Computed values

MnRuSc [No. 74] by DFT (r2SCAN) -> interband contribution to ε2 at 3 eV 20, interband contribution to ε2 at 5 eV 8.9
AgCuSe4Sn2 [No. 42] by r2SCAN+rVV10 -> interband contribution to ε2 at 0.5 eV 9.6, interband contribution to ε2 at 0.75 eV 7.0, interband contribution to ε2 at 1 eV 8.5, interband contribution to ε2 at 1.25 eV 7.9, interband contribution to ε2 at 1.5 eV 4.9, interband contribution to ε2 at 2 eV 4.1
Ni4ScZn [No. 216] by DFT (r2SCAN) -> interband contribution to ε2 at 0.5 eV 79, interband contribution to ε2 at 0.75 eV 76, interband contribution to ε2 at 1 eV 44, interband contribution to ε2 at 1.25 eV 44, interband contribution to ε2 at 1.5 eV 37, interband contribution to ε2 at 2 eV 15
Ba2In2Sn5 [No. 123] by DFT (r2SCAN) -> interband contribution to ε2 at 0.5 eV 62, interband contribution to ε2 at 0.75 eV 66, interband contribution to ε2 at 1 eV 48, interband contribution to ε2 at 1.25 eV 40, interband contribution to ε2 at 1.5 eV 31, interband contribution to ε2 at 2 eV 17
Dy5Tl3 [No. 140] by DFT (r2SCAN) -> interband contribution to ε2 at 0.5 eV 58, interband contribution to ε2 at 0.75 eV 42, interband contribution to ε2 at 1 eV 38, interband contribution to ε2 at 1.25 eV 32, interband contribution to ε2 at 1.5 eV 22, interband contribution to ε2 at 2 eV 11
Ca3NiIn3Sn2 [P-62m] by DFT (r2SCAN) -> interband contribution to ε2 at 3 eV 13, interband contribution to ε2 at 5 eV 4.8
Al2Au5Bi [No. 71] by DFT (r2SCAN) -> interband contribution to ε2 at 0.5 eV 76, interband contribution to ε2 at 0.75 eV 54, interband contribution to ε2 at 1 eV 42, interband contribution to ε2 at 1.25 eV 37, interband contribution to ε2 at 1.5 eV 32, interband contribution to ε2 at 2 eV 21
HfMoRhZr [No. 99] by DFT (r2SCAN) -> interband contribution to ε2 at 3 eV 19, interband contribution to ε2 at 5 eV 12
Ca4LaS5 [I4/mmm] by DFT (r2SCAN) -> interband contribution to ε2 at 0.5 eV 0.07, interband contribution to ε2 at 0.75 eV 3.2, interband contribution to ε2 at 1 eV 5.8, interband contribution to ε2 at 1.25 eV 1.5, interband contribution to ε2 at 1.5 eV 0.86, interband contribution to ε2 at 2 eV 0.75
Nb5PtRh4 [No. 123] by DFT (r2SCAN) -> interband contribution to ε2 at 0.5 eV 55, interband contribution to ε2 at 0.75 eV 33, interband contribution to ε2 at 1 eV 25, interband contribution to ε2 at 1.25 eV 23, interband contribution to ε2 at 1.5 eV 26, interband contribution to ε2 at 2 eV 35
CoPd2Ti [No. 123] by DFT (r2SCAN) -> interband contribution to ε2 at 3 eV 19, interband contribution to ε2 at 5 eV 6.8
Ta5NbMo4 [P4/mmm] by DFT (r2SCAN) -> interband contribution to ε2 at 0.5 eV 86, interband contribution to ε2 at 0.75 eV 40, interband contribution to ε2 at 1 eV 25, interband contribution to ε2 at 1.25 eV 24, interband contribution to ε2 at 1.5 eV 19, interband contribution to ε2 at 2 eV 16
NbV2W [No. 123] by DFT (r2SCAN) -> interband contribution to ε2 at 3 eV 20, interband contribution to ε2 at 5 eV 20
C2NOTi4 [No. 10] by DFT (r2SCAN) -> interband contribution to ε2 at 0.5 eV 25, interband contribution to ε2 at 0.75 eV 21, interband contribution to ε2 at 1 eV 13, interband contribution to ε2 at 1.25 eV 14, interband contribution to ε2 at 1.5 eV 12, interband contribution to ε2 at 2 eV 6.5
Ag4BaCaMg2 [No. 166] by DFT (r2SCAN) -> interband contribution to ε2 at 3 eV 3.6, interband contribution to ε2 at 5 eV 3.4
Bi2Sb6Sn3 [No. 166] by r2SCAN+rVV10 -> interband contribution to ε2 at 0.5 eV 131, interband contribution to ε2 at 0.75 eV 130, interband contribution to ε2 at 1 eV 118, interband contribution to ε2 at 1.25 eV 102, interband contribution to ε2 at 1.5 eV 64, interband contribution to ε2 at 2 eV 29
Pd5Pt2Zn [No. 55] by DFT (r2SCAN) -> interband contribution to ε2 at 0.5 eV 141, interband contribution to ε2 at 0.75 eV 75, interband contribution to ε2 at 1 eV 50, interband contribution to ε2 at 1.25 eV 37, interband contribution to ε2 at 1.5 eV 30, interband contribution to ε2 at 2 eV 19
PdScZn11 [No. 12] by DFT (r2SCAN) -> interband contribution to ε2 at 3 eV 20, interband contribution to ε2 at 5 eV 4.8
AuHfN [No. 59] by DFT (r2SCAN) -> interband contribution to ε2 at 0.5 eV 35, interband contribution to ε2 at 0.75 eV 24, interband contribution to ε2 at 1 eV 20, interband contribution to ε2 at 1.25 eV 15, interband contribution to ε2 at 1.5 eV 15, interband contribution to ε2 at 2 eV 5.1
GePdSr [No. 14] by DFT (r2SCAN) -> interband contribution to ε2 at 3 eV 8.6, interband contribution to ε2 at 5 eV 4.9
Zr2Ir3Pt3 [Pmmm] by DFT (r2SCAN) -> interband contribution to ε2 at 3 eV 29, interband contribution to ε2 at 5 eV 12
Ca2Pt9Al16 [Immm] by DFT (r2SCAN) -> interband contribution to ε2 at 3 eV 11, interband contribution to ε2 at 5 eV 7.3
GaSc4Se2Te [No. 10] by DFT (r2SCAN) -> interband contribution to ε2 at 0.5 eV 17, interband contribution to ε2 at 0.75 eV 20, interband contribution to ε2 at 1 eV 19, interband contribution to ε2 at 1.25 eV 17, interband contribution to ε2 at 1.5 eV 15, interband contribution to ε2 at 2 eV 10
Mg3Pt12Al [P4/mmm] by DFT (r2SCAN) -> interband contribution to ε2 at 0.5 eV 58, interband contribution to ε2 at 0.75 eV 38, interband contribution to ε2 at 1 eV 32, interband contribution to ε2 at 1.25 eV 33, interband contribution to ε2 at 1.5 eV 31, interband contribution to ε2 at 2 eV 29